r2SCAN on r2SCAN+rVV10 geometries predicts that a Si atom (bonded to 3 H, and to 2 Ti of the surface) of intact adsorbed SiH3 on bare TiN(100) (coverage 0.86 per nm²) has a ground-state q$_{Bader}$(Si) of 1.48 e, a final-state partial charge on Si from Bader analysis, including the charge of the core hole of 0.89 e and a ΔN$_{Bader}$ of the adsorbate (core-hole state minus ground state, overestimates charge transfer) of 0.62.